Simulation summary

crystal  case  method  remark  activation energy of diffusion [eV]
an extra F atom in amorphous W36Si14N50  mean over cells, without zero-point energy  PBEsol on rescaled r2SCAN geometries  not checked against measurements; the glass itself settled at a site, which makes this unsure; a most stable site has a host atom moved to another place, and a lower one may have been missed; a cell of the glass isn't fully settled; the settled glass's own saddles weren't calculated, which makes the barrier unsure; an unconverged hop may be higher; for H in metallic glasses such barriers are mostly above the measured ones; a learned potential made the glass  3.33
one additional C atom incorporated in an amorphous W<sub>64</sub>B<sub>20</sub>N<sub>16</sub> matrix  in one cell, at the highest saddle of the easiest endless path, with nearby atoms B 1.68, W 2.02, W 2.08, W 2.22, W 2.35 Å away, without zero-point energy  RPBE on rescaled r2SCAN geometries  not checked against measurements; a site's energy may be too low, if the glass itself settled; a most stable site has a host atom moved to another place, and a lower one may have been missed; for H in metallic glasses such barriers are mostly above the measured ones; a learned potential made the glass  2.67
an extra O atom in amorphous Ta50Si20N30  in one cell, at the highest saddle of the easiest endless path, with nearby atoms Ta 1.96, Ta 1.96, Ta 1.97 Å away, without zero-point energy  RPBE on rescaled r2SCAN geometries  not checked against measurements; the glass itself settled at a site, which makes this unsure; a site's energy may be too low, if the glass itself settled; a most stable site has a host atom moved to another place, and a lower one may have been missed; for H in metallic glasses such barriers are mostly above the measured ones; a learned potential made the glass  2.47
an extra C atom in amorphous Ta75Si25  in one cell, at the highest saddle of the easiest endless path, with nearby atoms Ta 2.02, Ta 2.05, Ta 2.11, Ta 2.30, Ta 2.33 Å away, without zero-point energy  PBEsol on rescaled r2SCAN geometries  not checked against measurements; the glass itself settled at a site, which makes this unsure; a most stable site has a host atom moved to another place, and a lower one may have been missed; for H in metallic glasses such barriers are mostly above the measured ones; a learned potential made the glass  2.62